Calculated properties

DFT (PBEsol) predicts that Co at the Zr position (Co_Zr) in AlB2-type zirconium diboride (substitution level 1/8) has a ΔE_sub of 4.72 eV.
MS1 predicts that WRh₂Cu (I4/mmm, No. 139) (remark: doubtful: it includes the strain energy of another functional's geometry) has a formation enthalpy of -0.17 eV per atom.
PET-OMat-S (machine-learned potential) gives Al at the Co position (Al_Co) (next to 8 Co and 4 Ti) in Ti₂RhCo₅ (I4/mmm, No. 139) (substitution level 1/20) a ΔE_sub of -0.78 eV.
vdW-DF3-opt2 predicts that BaIrGa₂ (P6₃/mmc, No. 194) has a density of states N(E) averaged over approximately EF ± 0.4 eV of 0.724 states/eV per atom.
DFT (PBEsol) predicts that VIr₈ (I4/mmm, No. 139) has an elastic stiffness c33 of 597.2 GPa, an elastic stiffness c44 of 278.5 GPa, a ν (Hill average) of 0.242, a longitudinal sound speed in the polycrystalline material of 5.668 km s⁻¹, an aggregate shear-wave velocity VS of 3.306 km s⁻¹ and a Debye temperature from elastic constants of 454.3 K.
hybrid DFT (HSE06) gives strontium nitride fluoride (Fd-3m, No. 227) an average volume per atom of 18.9 Å^3/atom.
PET-OMat-S (machine-learned potential) predicts that a neutral Tb vacancy in TbCuAs2 (P4/nmm) (32-atom cell, from the pure elements) has a formation enthalpy of 4.57 eV.
DFT (r2SCAN) predicts that the (110) surface of ZrAuGa (Pnma) (6.9 Å film) has an average nearest-neighbor distance of 2.605 Å, a distance between the top and bottom atomic planes of the slab of 5.940 Å and a minimum nearest-neighbour distance of 2.511 Å.
DFT (r2SCAN) predicts that FeIrPt6 (I4/mmm) has a magnetic moment of 0.62 μB/atom.
DFT (r2SCAN) predicts that an AgGa₂AsSe₂(100) slab (I-4m2, No. 119) (4.0 Å slab) has an electron affinity (EA) of 4.18 eV.
hybrid DFT (HSE06) gives a neutral Mn-site vacancy (V_Mn) in CaMn₂Bi₂ (P-3m1, No. 164) (supercell size: 30 atoms) (remark: doubtful: the moment doesn't fit the electron count, so bands are partly filled on this k-mesh) a theoretical largest spacing between adjacent energy levels near the Fermi level of 0.430 eV, a theoretical electronic gap between occupied and empty levels of 0.000 eV, a total magnetic moment per cell of 4.502 μ_B and a largest on-site spin moment of 4.440 μ_B.
SevenNet-l3i5 (machine-learned potential) predicts that Cd at the Pd position (Cd_Pd) in La₂Ir₃PdAl₄ (P-4m2, No. 115) (substitution level 1/4) has a ΔE_sub of 1.84 eV.
r2SCAN+rVV10 predicts that a 2D slab of PdGeS₃ (Cmc2₁, No. 36) (1 layer thick) has an average nearest-neighbor distance of 2.256 Å, a thickness between the outermost atoms of 8.408 Å, a unit-cell parameter a of 3.452 Å and a length of lattice vector b of 5.960 Å.
TM predicts that a neutral Ca-site vacancy (V_Ca) in a sheet of CaO₄Cl₂ (supercell size: 28 atoms) has a total magnetic moment per cell of 2 μ_B and a largest on-site spin moment of 0.079 μ_B.
DFT (PBEsol) predicts that Te substituting for At in Fr2LiYAt6 (I4/mmm) (1 in 18) (remark: doubtful: the cell isn't fully relaxed) has a total magnetic moment per cell of 0.500 μ_B and a largest on-site spin moment of 0.179 μ_B.
hybrid DFT (HSE06) gives an YRh₂B₂C(100) slab (I4/mmm, No. 139) (7.5 Å slab) (remark: doubtful) a workfunction of 4.26 eV.
r2SCAN+D3(BJ)+SOC gives Sc substituting for Hf in Hf2Si (I4/mcm) (1 in 16) a density of states N(E) averaged over approximately EF ± 0.4 eV of 0.472 states/eV per atom.
DFT (r2SCAN) gives Y at the Ba position (Y_Ba) in barium pyrovanadate (C2/m, No. 12) (dopant: Y, 25%) a unit-cell parameter a of 7.885 Å, a length of lattice vector b of 10.02 Å, a unit cell dimension c of 4.806 Å, a doped-site bond distance d_avg, averaged over the 6 nearest neighbours of 2.300 Å and an atomic volume change ΔΩ/Ω0 of -7.863 %.
hybrid DFT (HSE06) predicts that a Ca₂MgAsSb(100) slab (Cmc2₁, No. 36) (6.6 Å slab) has a specific surface energy of 0.88 J/m^2.
mBEEF gives ZrSHCl (R3m, No. 160) a directional harmonic mean hole mass ⟨1/mh*⟩⁻¹ of 0.933 m₀.
DFT (LDA) predicts that Ba₂PbSc₄O₉ (R-3m, No. 166) has an average electron effective mass of 0.53 m₀.
DFT (PBEsol) gives PbCd3Se4 (Cm) a Debye temperature from elastic constants of 141.0 K and a directional harmonic mean hole mass ⟨1/mh*⟩⁻¹ of 0.596 m₀.
DFT (LDA) gives a 2D slab of 1T-TiSSe (1 layer thick) (remark: doubtful) a workfunction of 5.70 eV.
DFT (LDA) gives WMo₇N₄ (Pmm2, No. 25) a density of states N(E) averaged over approximately EF ± 0.4 eV of 0.614 states/eV per atom.
hybrid DFT (HSE06) gives a La₃AuAg₃(100) slab (Imm2, No. 44) (9.3 Å slab) (remark: doubtful: it includes the strain energy of another functional's geometry) a specific surface energy of 0.83 J/m^2.
HISS predicts that an YFeF₆(100) slab (C2/m, No. 12) (5.2 Å slab) (remark: doubtful: it includes the strain energy of another functional's geometry) has a specific surface energy of 0.83 J/m^2.
hybrid DFT (HSE06) predicts that Cd at the Ga position (Cd_Ga) (site 2 of 2) in hexagonal gallium(III) sulfide (substitution level 1/12) has a unit-cell parameter a of 6.587 Å, a unit cell dimension c of 18.24 Å, a doped-site bond distance d_avg, averaged over the 4 nearest neighbours of 2.537 Å and an atomic volume change ΔΩ/Ω0 of 1.908 %.
DFT (r2SCAN) predicts that a neutral Ru antisite on the Li site (Ru_Li) in LiCa₂RuO₆ (P2₁/c, No. 14) (supercell size: 40 atoms, reference: pure elements) has a formation enthalpy of -1.81 eV.
hybrid DFT (HSE06) predicts that a neutral Au-site vacancy (V_Au) (12-fold site) in Mg₈Au₃Bi₂ (Cmmm, No. 65) (supercell size: 26 atoms, reference: pure elements) (remark: doubtful: it includes the strain energy of another functional's geometry) has a formation enthalpy of 1.02 eV.
PET-MAD-S 1.6 (machine-learned potential) gives a neutral Ba vacancy in BaPtZn4 (Pmma) (24-atom cell, from the pure elements) a formation enthalpy of 2.77 eV.
DFT (LDA) gives PtZn7Ag (Fmm2) (remark: doubtful: it includes the strain energy of another functional's geometry) a formation enthalpy of -0.14 eV per atom.
SG4 gives Pt at the Au position (Pt_Au) in Zr₂AuAg (I4/mmm, No. 139) (substitution level 1/8) a density of states N(E) averaged over approximately EF ± 0.4 eV of 0.938 states/eV per atom.